Simulation summary

With DFT (r2SCAN), we obtain for rhombohedral LaNiO3 a mean energy of the filled oxygen p states of -3.35 eV.